Calculations on InAl3PAs3 [No. 25] with HSE06 yield a computed band gap Eg of 1.91 eV.

With SevenNet-l3i5 (machine-learned potential), we obtain for Pb3Sc2Cr2As2O5 [No. 139] a lowest q = 0 optical phonon frequency ν_opt (minus sign if imaginary) of -89.28 cm⁻¹.

Calculations on C2H4N2Se2 [No. 14] (on the lattice of C2H4N2S2) with r2SCAN+D3(BJ) yield a computed band gap Eg of 1.86 eV.

With r2SCAN, we obtain for Ca2IrRhZn4 [Amm2] a N(E) within ~0.2 eV of EF of 0.390 states/eV per atom.